At the r2SCAN+rVV10 level, the rocksalt LaO(100) surface in Fm-3m shows a surface formation energy of 1.04 J/m2.